Calculations on the etch step CH3Cl(g) → CH3 (on 1 Al and 1 N) + Cl (on 1 Al) (CH3Cl breaking its C-Cl bond) on unpassivated AlN(10-10) surface (cell area 0.93 nm²) with r2SCAN+rVV10 yield a Cl-C distance at the transition state (a bond that the reaction breaks) of 2.25 Å and a lower bound on the transition state's imaginary frequency of 528 cm-1.
With r2SCAN+rVV10, we obtain for the etch step CCl4(g) → CCl2 (on 1 O) + 2 Cl (each on 1 Ti) (CCl4 breaking its C-Cl bond) on TiO2 (rutile, P4₂/mnm, clean (110) surface) (1.15 nm² supercell) (remark: sensitive to the slab's thickness; the saddle may be that of another motion) a Cl-C distance at the transition state (a bond that the reaction breaks) of 3.65 Å and a lower bound on the transition state's imaginary frequency of 40 cm-1.
With r2SCAN+rVV10, we obtain for the etch step CCl4(g) → CCl3 (near the surface, with no covalent bond to it) + Cl (on 1 Hf), where the CCl3 is held as a cation (CCl4 breaking its C-Cl bond) on unmodified (-111) face of monoclinic-phase HfO2 (1.31 nm² supercell) (remark: the saddle may be that of another motion) a Cl-C distance at the transition state (a bond that the reaction breaks) of 2.91 Å and a lower bound on the transition state's imaginary frequency of 28 cm-1.
With r2SCAN+rVV10, we obtain for the etch step CH3Cl(g) → CH3 (on 1 Pt) + Cl (on 3 Pt) (CH3Cl breaking its C-Cl bond) on clean Pt(111) slab (1.07 nm² supercell) (remark: its electronic state is in doubt) a Cl-C distance at the transition state (a bond that the reaction breaks) of 2.36 Å and a lower bound on the transition state's imaginary frequency of 564 cm-1.